First-principles data

According to r²SCAN, Cu2HfSe3 (No. 12) has a formation enthalpy of -0.87 eV per atom.
At the LDA level, Cs4RbKSb2 (P-6m2) shows a formation enthalpy of -0.57 eV per atom.
At the r²SCAN+D3(BJ) level, Mo3S5Se (P3m1) shows a formation enthalpy of -1.00 eV per atom.
According to r²SCAN+D3(BJ)-ATM, ordered Zr0.75Ti0.25Pd3 (No. 164) has a formation enthalpy of -0.81 eV per atom.
At the PBEsol level, CaAt2 (P-3m1) (remark: doubtful: it includes the strain energy of another functional's geometry) shows a formation enthalpy of -1.58 eV per atom.
At the PBEsol level, CaFS (No. 12) shows a formation enthalpy of -2.56 eV per atom.
According to rSCAN, ordered VSe1.75S0.25 (No. 156) (FM spin arrangement) (remark: doubtful: it includes the strain energy of another functional's geometry) has a formation enthalpy of -0.86 eV per atom.
According to PBEsol, KLiO4Se (No. 44) (Imm2-type ordering) (remark: doubtful: a missing or small moment may come from starting with too little spin, or none) has a formation enthalpy of -1.20 eV per atom.
At the optB88-vdW level, CrF6Nb (No. 123) (FM spin arrangement) (remark: doubtful: the cell isn't fully relaxed) shows a formation enthalpy of -2.83 eV per atom.
At the HSE06 level, Br3In2Na (No. 12) (C2-ordered, unlike-pair fraction 50%) shows a formation enthalpy of -1.06 eV per atom.
At the HSE06 level, CoSi2V5 (No. 115) (remark: doubtful: it includes the strain energy of another functional's geometry) shows a formation enthalpy of -0.49 eV per atom.
At the r²SCAN+rVV10 level, HgPb4Te5 (No. 139) (remark: doubtful: it includes the strain energy of another functional's geometry) shows a formation enthalpy of -0.39 eV per atom.